DFT (PBEsol) predicts that ZrScRh10 (C2/m, No. 12) (uniaxial strain ∥ [100]: -2.25%) (remark: without LO-TO splitting) has a top zone-centre optical mode of 259 cm-1.

hybrid DFT (HSE06) predicts that InAl5As3Sb3 (P3m1, No. 156) ((11-20) biaxial strain, ε = -0.5%) has a calculated Eg of 1.1 eV.